Within DD-PBE0 on HSE06 geometries, the F–Ag complex (F_{O}–Ag_{Zn}) in wurtzite zinc oxide (P63mc, No. 186) (charge +1, spin 1/2, about Cs symmetry, nucleus: Zn with 4 O at 1.95 to 1.99 Å, 3.06 Å from the atom with the most spin, mean of 2 alike) (remark: the isotropic part lacks core polarization) is found to have an isotropic ⁶⁷Zn hyperfine coupling a of -5.92 MHz and an axial ⁶⁷Zn hyperfine coupling b (A∥ = a + 2b) of 0.87 MHz.